compound; symmetry; system; functional; remark; result
tetragonal MnNi2(101) surface; No. 141; d_slab = 10.4 Å; GGA-PBEsol; doubtful; spin polarization near the Fermi level 21.04 %
tetragonal Sr2CoAuN; No. 123; Ag_Au, on 1 of 6 sublattice sites; DFT-LDA; -; average DOS within approximately ±0.4 eV of the Fermi level 0.460 states/eV per atom
HfNi2Si2; I4/mmm; K substituting for Hf, 1 in 5; r2SCAN+rVV10+SOC; doubtful: it includes the strain energy of another functional's geometry; energy of substitution 4.1 eV
monoclinic La2GaN3; No. 15; Ge_Ga, on 1 of 4 sublattice sites; r²SCAN; -; "calculated largest energy gap near the Fermi level 1.789 eV; calculated gap between the highest occupied and lowest unoccupied levels 0.000 eV"
orthorhombic MgNiSi(110) surface; No. 62; d_slab = 10.1 Å; MS-B86bl; doubtful: it includes the strain energy of another functional's geometry; surface energy γ 1.7 J m⁻²
triclinic Pb6SbSnS8; No. 1; middle pair; SevenNet-l3i5 (machine-learned potential); -; pair interaction energy E_int (negative values indicate attraction) 0.002 eV
In2BiO5; C2/c; -; r²SCAN; -; volume 14 Å3/atom
TaFe; Pm-3m; (110) surface, 4.3 Å film; DFT-LDA; -; surface energy γ 2.5 J m⁻²
In6Ga2TeSe7; -; neutral Ga-on-Se antisite (site 4 of 7) in a sheet, 32-atom cell; GGA-PBEsol; doubtful; electron work function 4.8 eV
VIr2Zn; P4/mmm; (110) surface, 3.9 Å film; r²SCAN; -; electron work function 4.9 eV
rock-salt BaO; -; Ge_O, on 1 of 27 sublattice sites; Hartree-Fock; -; "total spin magnetic moment of the cell 2 μ_B; max. atomic spin moment ms 0.733 μ_B"
trigonal BaLaAu2Zn2; No. 164; Ga_Zn, 25% Ga substitution; r²SCAN; -; average DOS within approximately ±0.4 eV of the Fermi level 0.700 states/eV per atom
orthorhombic FeAl5; No. 51; -; DFT-LDA; -; average DOS within approximately ±0.4 eV of the Fermi level 0.369 states/eV per atom
Ga4AlP3Sb2; Cm; (010) surface, 4.0 Å film; optPBE-vdW; doubtful: it includes the strain energy of another functional's geometry; surface energy γ 0.6 J m⁻²
triclinic BaAu11Zn; No. 2; neutral v_Au (next to 10 Au), 26-atom host supercell, chemical potentials taken from the elemental phases; r²SCAN; -; ΔEf 0.5 eV
tetragonal Ba2InO3Cl(100) surface; No. 129; d_slab = 10.5 Å; HISS; -; calculated band gap 3.5 eV
monoclinic TaO2(001) surface; No. 14; d_slab = 5.1 Å; HSE; -; EA 3.6 eV
monoclinic MgZn6O7; No. 8; neutral v_O (site 2 of 7), 28-atom host supercell, chemical potentials taken from the elemental phases; r²SCAN; -; ΔEf 4.6 eV
TiRuRhZn; -; (110) film, about 8 Å thick, with Ni for the outermost Rh; HSE; -; electron work function 4.3 eV
trigonal Rb2LiTiCl6; No. 164; -; HSE; -; heat of formation -2.0 eV per atom
tetragonal Ti2TaNbN4(100) surface; No. 139; d_slab = 4.3 Å; HSEsol; doubtful: it includes the strain energy of another functional's geometry; surface energy γ 1.5 J m⁻²
CsAuF4; C2/m; Pt substituting for Au (site 2 of 2), 1 in 4; r²SCAN; -; "lattice constant a 8.600 angstrom; lattice constant b 12.59 angstrom; c-axis length 5.403 angstrom; average nearest-neighbor distance at the 4-coordinate dopant site 1.908 angstrom; volume change per atom 0.365 %"
monoclinic Pb8S3Se3Te2; No. 6; neutral v_Pb (site 3 of 8), 32-atom host supercell, chemical potentials taken from the elemental phases; r²SCAN; doubtful: the cells may differ in a second way, such as a distortion that only some of them made, so their differences needn't come from the stated change; ΔEf 2.3 eV
monoclinic YWN3; No. 6; O_N (site 2 of 3), on 1 of 21 sublattice sites; r²SCAN; -; energy of substitution -2.6 eV